Calculated properties

- ordered Mg0.75Hg0.25Te (space group I-42m), temperature: 600, bands: hse06, carriers: holes, doping: 19: phonons at Γ and the response to a field (r²SCAN+rVV10) low-frequency dielectric constant used as input to AMSET 9.7, effective polar-optical-phonon (POP) energy 17 meV
- anatase TiO2 (space group I41/amd): r²SCANh magnetization M 0.0 μB per atom
- Ag6CdGa (space group P4/mmm): r²SCAN formation energy 0.0 eV atom⁻¹
- LaIn3S6 (space group P21/m): HSE calculated lowest direct bandgap 2.05 eV, calculated band-gap energy (incl. SOC) 2.00 eV
- ordered Hf0.5Zr0.5C (space group R-3m): r²SCAN formation energy -1.0 eV atom⁻¹
- Pd7InAs2 (space group I4/mmm): r²SCAN with the coupling to phonons electronic heat capacity coefficient calculated with r2SCAN, after any correction for spin-orbit interaction 13.28 mJ/(mol K²)
- NaInS2 (space group R-3m), (10-14) surface: r²SCAN specific surface energy 0.3 J/m2
- Al2IrO6 (space group P42/mnm): r²SCAN magnetization M 0.0 μB per atom
- Ba2Ga2O5 (space group Pbca): HSE calculated E_g 4.8 eV
- YSnGe (space group Cmcm): r²SCAN formation energy -0.7 eV atom⁻¹
- Mn2Pd3 (space group I4/mmm), (110) surface: r²SCAN specific surface energy 1.7 J/m2
- Sr2GeS4 (space group P21/m), (10-1) surface: r²SCAN VBM depth below vacuum 4.6 eV
- orthorhombic LaLuO3: r²SCAN density ρ 8.16 g/cc, energy above the lowest-energy combination of other phases -10 meV/atom, energy of cohesion 7.11 eV atom⁻¹
- ScGaS3 (space group Cmc21): strained cells' stresses (r²SCAN+rVV10) longitudinal elastic stiffness given to AMSET 69 GPa
- RbNTeO3F4 (space group P-1): HSE high-frequency relative permittivity 2.14, frequency of the lowest-lying optic mode at the zone centre 23 cm-1, highest optical phonon frequency for q → 0 including the nonanalytic term 1608 cm-1
- ordered Mg0.5Cd0.5Te0.75Se0.25 (space group P-4m2): Meep, on r²SCAN+rVV10 with the gap of HSE06 flat-lens zone efficiency at λ = 633 nm 66.8 %
- BiSbO4 (space group P-1): r²SCAN density ρ 8.13 g/cc, energy above the lowest-energy combination of other phases 31 meV/atom, energy of cohesion 4.15 eV atom⁻¹
- ThAl4Si2 (space group Cmmm): r²SCAN density ρ 5.27 g/cc, energy above the lowest-energy combination of other phases 36 meV/atom, energy of cohesion 4.47 eV atom⁻¹, DOS at the Fermi level 0.39 per eV per atom
- Sm3Ir3Zn (space group Cmcm): anisotropic Eliashberg theory in r²SCAN anisotropic Migdal–Eliashberg critical temperature T_c calculated with r²SCAN 2.9 K
- YPb2 (space group Cmcm), (021) surface: r²SCAN work function 4.1 eV
- NpPd3 (space group Pm-3m), (111) surface: r²SCAN work function 3.8 eV
- Zr3Cu4Si4 (space group Immm): r²SCAN, quasi-harmonic to first order average linear CTE at 300 K (r2SCAN) 10.1 ×10⁻⁶ K⁻¹, average linear thermal expansion coefficient from 300 to 1000 K calculated with r2SCAN 10.9 ×10⁻⁶ K⁻¹, average Grüneisen parameter at 300 K (r2SCAN) 1.82, isochoric temperature derivative of pressure at 300 K from r2SCAN 4.62 MPa/K
- TiSnO4 (space group I41md): r²SCAN, of the electrons alone, at long wavelengths birefringence magnitude 0.153, refractive index 2.316
- β-WB (space group Cmcm): the Boltzmann equation for a metal (on r²SCAN's electron-phonon coupling, with PBEsol's spin-orbit correction) electron λ_mfp (300 K, r2SCAN, any SOC correction applied) 5.8 nm, intrinsic (phonon-limited) resistivity ρ_e-ph at T = 300 K (r²SCAN plus SOC correction, if any) 14.37 μΩ-cm, electrical resistivity of a square nanowire 8 nm wide at 300 K (r2SCAN, with any SOC correction) 19.5 μΩ-cm, Drude relaxation time at 300 K (r2SCAN, with any spin-orbit correction) 6.5 fs, ratio of the largest to the smallest principal resistivity 1.52, phonon-limited resistivity along the most conductive direction at 300 K 12.29 μΩ-cm